First-principles data

Formula  Space group  System  Method  Remark  Result
(110)-oriented Zr4TiIn5 surface  P4/mmm, #123  8.7 Å film  DFT-PBEsol  -  calculated band gap 0.00 eV
MgAu4Zn2Al  R-3m, #166  -  DFT-HSE06  -  density of states within about 0.2 eV of the Fermi level 0.205 states/eV per atom
CeIr2Sn2  Cmme, #67  -  EV93  -  largest spin moment on one atom 0.767 μB
B4PAs2Sb  Cm  -  DFT-r2SCAN  -  lattice constant a 11.32 Å; lattice constant b 3.417 Å; lattice constant c 5.942 Å; density 5.072 g/cm³; mean distance to the nearest neighbour 2.040 Å; β of the conventional cell 99.90 °
TaRhCu2Ni2  Imm2, #44  -  DFT-HSE06  -  formation energy -0.14 eV per atom
YBiV2O8  I-4m2, #119  -  revTPSS  -  volume 14.0 Å³ per atom
TiPt5P  P4/mmm, #123  neutral native Ti interstitial, 28-atom cell, from the pure elements  DFT-r2SCAN  -  formation energy 2.35 eV
(110)-oriented FeNi2 surface  I4/mmm, #139  3.5 Å film  r²SCAN+rVV10  -  work function 4.78 eV
(110)-oriented Ga2SiSe surface  I-42d, #122  10.0 Å film  DFT-PBEsol  -  calculated band gap 0.65 eV
Cu3SbSe4  P-43m  As substituting for Sb, 1 in 4  DFT-HSE06  -  density of states within about 0.4 eV of the Fermi level 0.158 states/eV per atom
MoPt2-type WPt2  -  Y dopant on a Pt site, 1 in 18  MACE-MPA-0 (machine-learned potential)  -  substitution energy 1.15 eV
CaV2O5  Pmmn  -  DFT-r2SCAN  not the ground state  largest spin moment on one atom 0.780 μB
CaInGe  P6_3/mmc, #194  neutral vacant Ca site (next to 6 Ge), 36-atom cell  DFT-r2SCAN  -  mean outward shift of the defect site's first shell of neighbours 0.014 Å; largest shift of a host atom 0.106 Å
LuNiIn2  Cmcm, #63  -  DFT-PBEsol  -  transverse speed of sound in a polycrystal 2.124 km/s; elastic Debye temperature 262.7 K
(100)-oriented FrK2CrO4 surface  I-42m, #121  12.7 Å film  DFT-HSE06  doubtful: it includes the strain energy of another functional's geometry  surface energy 0.31 J/m²
(100)-oriented Cs2NbCl4I2 surface  I4/mmm, #139  15.4 Å film  DFT-HSE06  -  work function 4.50 eV